Computed values

When an O vacancy near the interface of amorphous Al2O3 on amorphous SiO2 (5.9 Å into the amorphous SiO2 from interface 2, at a site bonded to 2 Si) is calculated with r2SCAN (remark: one site in one model; a metastable level in HSE06; not converged with the cell's size; the same calculation in HSE06 missed its lab check), the (+2/+1) charge transition level above the VBM of amorphous Al2O3 is 1.98 eV.